reduced-density amorphous InGaZnO<sub>4</sub> (ρ = 5.24 g cm⁻³), O atom (bonded to 1 Ga and 2 Zn at 1.90 to 1.96 Å), defect-free, melt-quenched sample 6 | HSE06 on r2SCAN geometries (remark: such values missed their lab check; a learned potential made the glass) | quadrupole coupling C_Q of ¹⁷O: -2.95 MHz
alpha-quartz SiO<sub>2</sub>, B<sub>Si</sub>, overall spin moment 2 μB when the defect charge is +1, 1 μB when it is 0, metastable arrangement when it is +1 | HISS (remark: the same atoms are lower as another defect; the carrier changes its orbital on the way; a real capture probably passes through an excited state; from an extrapolated curve; such barriers missed their lab check, and real ones can be far lower) | classical capture barrier from the configuration-coordinate curves (hole capture at charge 0): 0.25 eV | Marcus capture barrier (hole capture at charge 0): 0.24 eV